Computed values

Q: What does HSE06 with spin–orbit coupling give for Hf2TiPt4Sb4 [I-42m, No. 121]?
A: The 600 K intrinsic carrier concentration is 6.5e+14 per cm³ and the 900 K intrinsic carrier concentration is 7.4e+16 per cm³.

Task: estimate the r2SCAN result for SrMg2Ga2N4 [Cm, No. 8].
Answer: effective e33 along the optimum direction 0.65 C/m2, effective d33 along the optimum direction 5.2 pC/N, highest shear-mode piezoelectric charge coefficient 10.8 pC/N, absolute value of the hydrostatic piezoelectric charge coefficient 1.3 pC/N, maximum longitudinal g coefficient 36.7 mV m/N and largest electromechanical coupling k_t² 1.5 %

Q: What does HSE06 with spin–orbit coupling give for Cu2HfTe3 [C2/m, No. 12]?
A: The S (undoped, τ ∝ 1/DOS, 300 K) is 605 uV/K, the S (undoped, τ ∝ 1/DOS, 600 K) is 289 uV/K and the S (undoped, τ ∝ 1/DOS, 900 K) is 173 uV/K.

Task: estimate the r2SCAN with spin–orbit coupling result for p-type transport in Y2Cu2O2TeSe [P4mm, No. 99].
Answer: thermoelectric power at 900 K and a carrier density of 1e+18 cm⁻³ 732 uV/K, thermoelectric power at 900 K and a carrier density of 1e+19 cm⁻³ 535 uV/K, thermoelectric power at 900 K and a carrier density of 1e+20 cm⁻³ 341 uV/K and thermoelectric power at 900 K and a carrier density of 1e+21 cm⁻³ 161 uV/K

Q: What does r2SCAN+rVV10 give for MnAs2S4 [C2/m, No. 12]?
A: The highest phonon frequency ω_max is 377 1/cm, the highest zone-center longitudinal optical phonon frequency is 377 1/cm, the DOS-weighted average phonon frequency ωav is 189 1/cm, the Debye temp. (from avg. phonon frequency) is 363 K, the maximum phonon gap width Δω_max is 0 1/cm and the zero-point energy is 35.2 meV per atom.

Task: estimate the r2SCAN with spin–orbit coupling result for p-type transport in Sr3Al2MoO9 [P-3m1, No. 164].
Answer: thermoelectric power at 300 K and a carrier density of 1e+18 cm⁻³ 598 uV/K, thermoelectric power at 300 K and a carrier density of 1e+19 cm⁻³ 402 uV/K, thermoelectric power at 300 K and a carrier density of 1e+20 cm⁻³ 227 uV/K and thermoelectric power at 300 K and a carrier density of 1e+21 cm⁻³ 127 uV/K

Q: What does PBEsol with spin–orbit coupling give for ordered Hf0.5Ti0.5N [I41/amd, No. 141]?
A: The ρ (I ∥ a) at 300 K is 20 micro-ohm cm and the electrical resistivity along the c axis at 300 K is 24 micro-ohm cm.

Q: What does r2SCAN give for LuCuS2 [P3m1]?
A: The average ħω_LO is 33 meV.

Task: estimate the r2SCAN result for LaCrAsO [P4/nmm, No. 129].
Answer: rms atomic displacement of lanthanum per Cartesian direction at 0 K 0.033 Å, rms atomic displacement of chromium per Cartesian direction at 0 K 0.047 Å, rms atomic displacement of arsenic per Cartesian direction at 0 K 0.044 Å and rms atomic displacement of oxygen per Cartesian direction at 0 K 0.057 Å

Q: What does r2SCAN give for stannite Cu2HgGeS4?
A: The per-axis u_rms of Hg at T = 0 K is 4.4 pm and the per-axis u_rms of Hg at T = 300 K is 14.2 pm.

Task: estimate the r2SCAN with spin–orbit coupling result for electrons in Zn3Mo2O9 [P21/m] (remark: The electrons are so heavy that they may hop rather than move in bands, which the calculation assumes).
Answer: thermoelectric power at 900 K and a carrier density of 1e+18 cm⁻³ -792 uV/K, thermoelectric power at 900 K and a carrier density of 1e+19 cm⁻³ -594 uV/K, thermoelectric power at 900 K and a carrier density of 1e+20 cm⁻³ -396 uV/K and thermoelectric power at 900 K and a carrier density of 1e+21 cm⁻³ -200 uV/K

Task: estimate the r2SCAN and r2SCAN+rVV10 result for GeO2N [Pm, No. 6] (remark: signs depend on the cell's orientation).
Answer: electro-optic coefficient r53 0.15 pm/V, electro-optic coefficient r23 -0.07 pm/V, electro-optic coefficient r42 -0.03 pm/V and electro-optic coefficient r51 -0.02 pm/V

Task: estimate the r2SCAN+U and HSE06 result for CrVO4-III.
Answer: maximum polar LO phonon wavenumber 1017 1/cm

Q: What does r2SCAN and r2SCAN+rVV10 give for ordered InAs0.25P0.75 [P-43m, No. 215] (remark: signs depend on the cell's orientation)?
A: The ionic Pockels tensor component r41^ion is -1.00 pm/V.

Q: What does HSE06 with spin–orbit coupling give for p-type transport in ordered LaGa0.5Al0.5O3 [C2/m, No. 12]?
A: The thermoelectric power at 900 K and a carrier density of 1e+18 cm⁻³ is 868 uV/K, the thermoelectric power at 900 K and a carrier density of 1e+19 cm⁻³ is 670 uV/K, the thermoelectric power at 900 K and a carrier density of 1e+20 cm⁻³ is 472 uV/K and the thermoelectric power at 900 K and a carrier density of 1e+21 cm⁻³ is 275 uV/K.

Q: What does HSE06 with spin–orbit coupling give for electrons in the conduction band of ordered Hg0.25Cd0.75O [Pmn21, No. 31]?
A: The peak thermoelectric power factor per relaxation time at 300 K is 1.3 ×10¹⁰ W/(m K² s), the peak thermoelectric power factor per relaxation time at 600 K is 3.6 ×10¹⁰ W/(m K² s) and the peak thermoelectric power factor per relaxation time at 900 K is 6.9 ×10¹⁰ W/(m K² s).